crystal, symmetry, case, functional, E(0/−1) - E_VBM [eV], E_CBM - E(0/−1) [eV]
ordered GaSb0.125As0.875, #216, "Mg_Ga, site 16e at 0.62 0.62 0.62", DD-RSH-CAM, 0.03, 0.99